First-principles data

| Formula | Symmetry | Theory | Result |
|---|---|---|---|
| Sr₂ScInS₅ | Cmc2₁ | r²SCAN | elastic constant (C11) 112 GPa; elastic constant (C12) 23.7 GPa; elastic constant (C13) 28.7 GPa; elastic constant (C22) 64.2 GPa; elastic constant (C23) 34.5 GPa; elastic constant (C33) 69.0 GPa |
| SrAg₆O₄ | Pnna | r²SCAN shifted to the HSE06 gap | calculated onset above band gap 0.37 eV; onset of direct absorption at 10 per μm 2.85 eV; direct absorption at 589 nm 0.013 per μm; efficiency of an ideal solar cell 0.5 μm thick by direct absorption 13.4 % |
| Y₂IrGeSi | C2/m | r²SCAN | volume 20.0 Å³/atom |
| Sr₂Pd₃CuGe₄ | P-4m2 | r²SCAN | electrons per atom (filled shells, Ge 4p) 3.2; band centre from the Fermi level (filled shells, Ge 4p) -2.98 eV |
| NiP₂TeO₉ | Pnma | r²SCAN+U | largest spin moment within a sphere 1.72 μB; mean spin splitting in the top 1 eV of filled states 0.007 eV; mean spin splitting in the bottom 1 eV of empty states 0.049 eV; best other order less best altermagnet 0.0 meV per magnetic atom |
| RbPb₂BiCl₈ | P2/m | r²SCAN+rVV10 | mean Bader charge (Rb) 0.86 e; mean Bader charge (Pb) 1.36 e; mean Bader charge (Bi) 1.78 e; mean Bader charge (Cl) -0.67 e |
| Y₂FeAl₄Ge₂ | I4/mmm | r²SCAN | log moment slope with log volume 2.74; hydrostatic bulk modulus 91.4 GPa |
| tungsten ditelluride | P-6m2 | r²SCAN+rVV10 | field gradient Vzz (W) -19.5 ×10²¹ V/m²; field gradient's asymmetry (W) 0.00; field gradient Vzz (Te) -17.6 ×10²¹ V/m²; field gradient's asymmetry (Te) 0.00 |
| Sr₃Pa₂MgP₆ | C2/m | r²SCAN+rVV10 | distance to the next valence band 0.00 eV |
| Rb₂NaCu₂Br₆ | C2/m | r²SCAN+rVV10 | calculated whole band gap of the insulating spin 3.37 eV |
| Sc₃GaTe₂ | C2/m | r²SCAN | interband ε2 (3 eV) 11; interband ε2 (5 eV) 8.1 |
| Mg2CuAgBi2 | Pm | r²SCAN | electrons per atom (filled shells, Cu 3d) 9.8; band centre from the Fermi level (filled shells, Cu 3d) -3.58 eV; electrons per atom (filled shells, Ag 4d) 9.8; band centre from the Fermi level (filled shells, Ag 4d) -5.85 eV; electrons per atom (filled shells, Bi 6s) 1.9; band centre from the Fermi level (filled shells, Bi 6s) -11.49 eV |